| Compound | System | Method | Remark | Initial mean ICOHP of intact Pt–Pt backbonds, surface Pt later bonded to 1 added O [eV] | Bond-averaged ICOHP for intact back bonds from surface Pt with 1 added O to neighboring Pt, after modification [eV] |
|---|---|---|---|---|---|
| O adsorbed on clean Pt(111), coverage 15.0 nm⁻² | 0.80 nm² cell | r2SCAN+rVV10 | a rebuilt layer, which a real surface needn't reach; from a provisional projection; r2SCAN+rVV10's magnetism here may be an artefact | -1.06 | -0.96 |